With PBEsol+DMFT, we obtain for AlCoIrNi in Pmmm a largest long-lived d-shell local moment in the paramagnetic state of 0.703 μB, a largest unscreened (instantaneous) d-shell local moment of 1.565 μB and a quasiparticle mass enhancement 1/Z of 1.742.
Calculations on chalcopyrite AuInTe2 with r2SCAN+D3(BJ) (remark: doubtful: it includes the strain energy of another functional's geometry) yield a formation energy of -0.27 eV atom⁻¹.
With GGA-PBEsol, we obtain for La2InGe3Al4 in Amm2 a Debye temperature from elastic constants of 194.0 K.
Calculations on Cu2ScAlSe4 in I-42m (biaxially strained by +1.5% in the (001) plane, cell otherwise fixed) with BLYP yield a strain energy E_s of 3.907 meV/atom and an average in-plane normal stress (+ tensile, − compressive) of 1.703 GPa.
Calculations on VPdNi in P-6m2 with LDA yield a N(E) within ~0.2 eV of E_F of 0.829 states/eV per atom and a ⟨v_F⟩ of 3.638 10⁵ m/s.
With GGA-PBEsol, we obtain for TiIrCdAl in F-43m a computed E_g of 0.31 eV.
With MS0, we obtain for InAlS3 in R3m (+0.75% biaxial strain in the (0001) plane) a computed E_g of 2.52 eV.
Calculations on InGa3PSb2As in Pmm2 (under uniaxial strain of -3% in the [001] direction, other dimensions fixed) with r²SCAN (remark: without LO-TO splitting) yield an ω_max(Γ) of 323 cm-1.